First-principles data

HfO2 (space group Pca21, no. 29), vacancy on the Hf sublattice, total spin moment of 1 μB in the -1 charge state and 0 μB in the -2 charge state by HISS (remark: such barriers missed their lab check, and real ones can be far lower) -> classical capture barrier from the configuration-coordinate curves (electron capture at charge -1) 1.40 eV, Marcus capture barrier (electron capture at charge -1) 1.23 eV, Marcus capture barrier (hole capture at charge -2) 0.08 eV
α-GaN, Ru incorporated on the Ga sublattice, overall spin moment 1 μB when the defect charge is 0, 2 μB when it is -1, metastable arrangement when it is -1 by HISS (remark: a lower electronic state was found; the carrier changes its orbital on the way; from an extrapolated curve; such barriers missed their lab check, and real ones can be far lower) -> classical capture barrier from the configuration-coordinate curves (hole capture at charge -1) 2.01 eV